Calculations on Si₇C [Pmm2] (ε = +2.4% along [010], all other strain components zero) with GFN1-xTB (tight binding) yield an energy relative to the unstrained cell of 6.265 meV/atom and a uniaxial stress, positive in tension of 4.332 GPa.

With MACE-MPA-0 (machine-learned potential), we obtain for CoPt2Al4 [R-3m] (+2.4% biaxial strain in the (0001) plane, other dimensions held) an energy relative to the unstrained cell of 18.68 meV/atom and a mean in-plane stress, positive in tension of 7.840 GPa.

With DFT-LDA, we obtain for InAl2P3 [I-4m2] (+1% uniaxial strain along [001]) an energy relative to the unstrained cell of 0.507 meV/atom and a uniaxial stress, positive in tension of 0.752 GPa.

Calculations on β-digallium triselenide ((001)-plane biaxial strain: -0.8%) with DFT-LDA yield an energy relative to the unstrained cell of 0.914 meV/atom and a mean in-plane stress, positive in tension of -0.794 GPa.

With PET-MAD-S 1.6 (machine-learned potential), we obtain for LaPbSbO₆ [P312] ((112̄0)-plane biaxial strain: +1%) an energy relative to the unstrained cell of 1.569 meV/atom and a mean in-plane stress, positive in tension of 1.655 GPa.

Calculations on Zn₃TeS₂ [I2₁2₁2₁] ((001) biaxial strain, ε∥ = +3%, ε⊥ = 0) with MACE-MPA-0 (machine-learned potential) yield an energy relative to the unstrained cell of 13.56 meV/atom and a mean in-plane stress, positive in tension of 3.295 GPa.

Calculations on CdZn₃SeTe₃ [Amm2] ((010)-plane biaxial strain: +1%) with r2SCAN meta-GGA yield an energy relative to the unstrained cell of 1.647 meV/atom and a mean in-plane stress, positive in tension of 0.917 GPa.

Calculations on ZnAlAsS [R3m] ((0001) biaxial strain, ε∥ = -3.6%, ε⊥ = 0) with MS-B86bl yield an energy relative to the unstrained cell of 33.21 meV/atom and a mean in-plane stress, positive in tension of -7.376 GPa.

Calculations on B₄P₂AsSb [P4̄m2] (ε = -4.5% along [001], all other strain components zero) with DFT (PBEsol) yield an energy relative to the unstrained cell of 24.81 meV/atom and a uniaxial stress, positive in tension of -13.19 GPa.

Calculations on LaNiO₂ [P4/mmm] ((001)-plane biaxial strain: -2.4%) with HSE06 hybrid DFT (remark: doubtful) yield an energy relative to the unstrained cell of 19.43 meV/atom and a mean in-plane stress, positive in tension of -10.05 GPa.

With MACE-MPA-0 (machine-learned potential), we obtain for LuIr [P6₃/mmc] (ε = +2.4% along [0001], all other strain components zero) (remark: doubtful: it relaxed to a cell whose proportions differ from the given one's by over 8%) an energy relative to the unstrained cell of 7.092 meV/atom and a uniaxial stress, positive in tension of 4.260 GPa.

Calculations on chalcostibite copper antimony disulfide (uniaxial strain ∥ [001]: -0.5%) with DFT (PBEsol) yield an energy relative to the unstrained cell of 0.110 meV/atom and a uniaxial stress, positive in tension of -0.357 GPa.

With PET-MAD-S 1.6 (machine-learned potential), we obtain for GaAl3N3P [Cm] (+3% biaxial strain in the (010) plane) an energy relative to the unstrained cell of 21.55 meV/atom and a mean in-plane stress, positive in tension of 8.683 GPa.

With PET-OMAD-S (machine-learned potential), we obtain for SrPdAg₄ [P6̄m2] ((101̄0)-plane biaxial strain: -3%) an energy relative to the unstrained cell of 17.83 meV/atom and a mean in-plane stress, positive in tension of -4.897 GPa.

Calculations on tungsten dinitride (WN₂) [P6̄m2] ((101̄0)-plane biaxial strain: -2.4%) with r2SCAN meta-GGA yield an energy relative to the unstrained cell of 32.36 meV/atom and a mean in-plane stress, positive in tension of -23.43 GPa.

Calculations on TaMo₈ [I4/mmm] ([001]–[100] shear strain: +1.5%) with EAM (force field) yield an energy relative to the unstrained cell of 1.228 meV/atom and a shear stress of 1.658 GPa.

Calculations on Mg₂Cd₃S₅ [Imm2] ((100)-plane biaxial strain: +2%) with DFT (PBEsol) yield an energy relative to the unstrained cell of 5.330 meV/atom and a mean in-plane stress, positive in tension of 1.804 GPa.

With r2SCAN meta-GGA, we obtain for rock-salt strontia (uniaxial strain ∥ [001]: +0.75%) an energy relative to the unstrained cell of 0.430 meV/atom and a uniaxial stress, positive in tension of 1.188 GPa.

Calculations on Al₂In₂PAsSb₂ [Fmm2] (uniaxial strain ∥ [100]: +2%) with DFT (PBEsol) yield an energy relative to the unstrained cell of 2.606 meV/atom and a uniaxial stress, positive in tension of 1.497 GPa.

Calculations on zinc-blende cadmium telluride [F4̄3m] (uniaxial strain ∥ [110]: +0.8%) with PBEsol+D3 yield an energy relative to the unstrained cell of 0.216 meV/atom and a uniaxial stress, positive in tension of 0.270 GPa.

Calculations on magnesium boron nitride (Mg₃BN₃) [P6₃/mmc] ((0001)-plane biaxial strain: -1%) with DFT (PBEsol) yield an energy relative to the unstrained cell of 1.846 meV/atom and a mean in-plane stress, positive in tension of -2.307 GPa.

Calculations on beta-bismuth tetratitanate ((001)-plane biaxial strain: +2%) with r2SCAN+SOC yield an energy relative to the unstrained cell of 8.258 meV/atom and a mean in-plane stress, positive in tension of 5.309 GPa.

Calculations on Al3GaP2As2 [Amm2] (+1.6% uniaxial strain along [100], other dimensions held) with r2SCAN-L yield an energy relative to the unstrained cell of 3.337 meV/atom and a uniaxial stress, positive in tension of 2.217 GPa.

Calculations on CrB-type zirconium monosilicide ((010)-plane biaxial strain: +2%) with MACE-MPA-0 (machine-learned potential) yield an energy relative to the unstrained cell of 14.77 meV/atom and a mean in-plane stress, positive in tension of 6.349 GPa.